Simulation summary

According to GFN1-xTB (tight binding), NiCo3Si8 (Cmmm, no. 65) (+2% strain along the [100] axis, no transverse cell relaxation) has a strain energy per atom of 3.285 meV atom⁻¹ and a σ_uniaxial (tensile > 0) of 3.872 GPa.
According to r²SCAN, ZrHfSrBaO6 (Pmmm, no. 47) (+0.5% uniaxial strain parallel to [001]) has a strain energy per atom of 0.272 meV atom⁻¹ and a σ_uniaxial (tensile > 0) of 1.217 GPa.
According to Stillinger-Weber (force field), Zn6SeTe5 (P3m1, no. 156) (-1% uniaxial strain parallel to [1-100]) has a strain energy per atom of 0.548 meV atom⁻¹ and a σ_uniaxial (tensile > 0) of -0.649 GPa.
At the GGA-PBEsol level, Ga4In3P7 (R3m, no. 160) (-3% biaxial strain parallel to (0001)) shows a strain energy per atom of 21.57 meV atom⁻¹ and a mean in-plane stress σ∥ (positive = tensile) of -5.300 GPa.
At the r²SCAN+D3(BJ) level, trigonal Te (P3121) (+0.75% biaxial strain in the (0001) plane) shows a strain energy per atom of 0.001 meV atom⁻¹ and a mean in-plane stress σ∥ (positive = tensile) of 0.188 GPa.
According to PET-OMAD-S (machine-learned potential), 4H-SiC (P63mc) (+2% uniaxial strain along [0001]) has a strain energy per atom of 6.510 meV atom⁻¹ and a σ_uniaxial (tensile > 0) of 9.881 GPa.
At the Tersoff (force field) level, GeSi2 (C2/m) (-3% biaxial strain in the (001) plane) shows a strain energy per atom of 25.12 meV atom⁻¹ and a mean in-plane stress σ∥ (positive = tensile) of -6.632 GPa.
At the GGA-PBEsol level, RbZn4As3 (P4/mmm) (+1.6% uniaxial strain along [110]) shows a strain energy per atom of 0.560 meV atom⁻¹ and a σ_uniaxial (tensile > 0) of 0.625 GPa.
At the MACE-MPA-0 (machine-learned potential) level, L12 PtAu3 (Pm-3m) (+1% uniaxial strain along [111]) shows a strain energy per atom of 0.659 meV atom⁻¹ and a σ_uniaxial (tensile > 0) of 1.217 GPa.
At the GGA-PBEsol level, C54-titanium disilicide (-2.4% biaxial strain parallel to (010)) (remark: doubtful: it includes the strain energy of another functional's geometry) shows a strain energy per atom of 8.387 meV atom⁻¹.
According to AM05, epsilon-cobalt monosilicide (+1% biaxial strain parallel to (001)) has a strain energy per atom of 3.014 meV atom⁻¹ and a mean in-plane stress σ∥ (positive = tensile) of 4.437 GPa.
At the rVV10 level, ordered Sn0.5Ge0.5Se (R-3m, no. 166) ([11-20]–[1-100] shear strain: +5.4%) shows a strain energy per atom of 8.262 meV atom⁻¹ and a shear stress τ of 1.866 GPa.
At the MACE-MPA-0 (machine-learned potential) level, Ga4Al3As7 (Cm) (+2.4% biaxial strain in the (100) plane, other dimensions held) shows a strain energy per atom of 13.68 meV atom⁻¹ and a mean in-plane stress σ∥ (positive = tensile) of 3.616 GPa.
According to CHGNet 0.3.0 (machine-learned potential), Fe3Zr2Ge (P6_3/mmc, no. 194) (-3.6% biaxial (0001) strain at constant perpendicular cell length) has a strain energy per atom of 41.07 meV atom⁻¹ and a mean in-plane stress σ∥ (positive = tensile) of -13.12 GPa.
At the rigid-ion Morse (force field) level, Ba2CaTi3O9 (Amm2) (+0.75% biaxial strain in the (001) plane) (remark: doubtful) shows a strain energy per atom of 1.475 meV atom⁻¹ and a mean in-plane stress σ∥ (positive = tensile) of 2.507 GPa.
At the Stillinger-Weber (force field) level, ordered ZnS0.5Se0.5 (R3m, no. 160) (+2.4% strain along the [0001] axis, no transverse cell relaxation) shows a strain energy per atom of 5.653 meV atom⁻¹ and a σ_uniaxial (tensile > 0) of 3.487 GPa.
At the rev-vdW-DF2 level, WMo3Te8 (Pmm2) (-0.5% uniaxial strain along [100]) shows a strain energy per atom of 0.262 meV atom⁻¹ and a σ_uniaxial (tensile > 0) of -0.609 GPa.
At the MACE-MPA-0 (machine-learned potential) level, NiCoGeSi (P2_1, no. 4) (-1.5% biaxial strain parallel to (010)) shows a strain energy per atom of 4.509 meV atom⁻¹ and a mean in-plane stress σ∥ (positive = tensile) of -4.190 GPa.
At the RPBE level, In3PAs2 (P3m1, no. 156) (+3% biaxial strain parallel to (0001)) shows a strain energy per atom of 16.10 meV atom⁻¹ and a mean in-plane stress σ∥ (positive = tensile) of 2.734 GPa.
According to PET-MAD-S 1.6 (machine-learned potential), Ag2CuAl (P3m1) (-1.6% uniaxial strain along [11-20]) has a strain energy per atom of 1.352 meV atom⁻¹ and a σ_uniaxial (tensile > 0) of -1.855 GPa.
At the CHGNet 0.3.0 (machine-learned potential) level, Zn2Li2PAs (R3m, no. 160) (+3.6% biaxial strain parallel to (0001)) shows a strain energy per atom of 8.506 meV atom⁻¹ and a mean in-plane stress σ∥ (positive = tensile) of 2.241 GPa.
At the PET-OMat-S (machine-learned potential) level, Sr3CuFe2O6 (P4/mmm) (+0.8% biaxial strain in the (001) plane) shows a strain energy per atom of 1.520 meV atom⁻¹ and a mean in-plane stress σ∥ (positive = tensile) of 2.160 GPa.
According to GGA-PBE, Cd2Mg2Se3Te (P3m1, no. 156) (+3.6% biaxial (0001) strain at constant perpendicular cell length) has a strain energy per atom of 21.33 meV atom⁻¹ and a mean in-plane stress σ∥ (positive = tensile) of 2.922 GPa.
According to MACE-MPA-0 (machine-learned potential), SnZrBa2O6 (P4/mmm, no. 123) (-2% uniaxial strain parallel to [110]) has a strain energy per atom of 4.449 meV atom⁻¹ and a σ_uniaxial (tensile > 0) of -4.882 GPa.